Calculated properties

- (010) orthorhombic NbAgCs2S4 surface (space group Fddd, no. 70), 10.6 Å film: DFT (r2SCAN) valence band maximum below the vacuum level 4.85 eV
- hexagonal Ga2IrBa (space group P63/mmc, no. 194): DFT-PBEsol mean density of states in a window of roughly ±0.4 eV centred on EF 0.703 states/eV per atom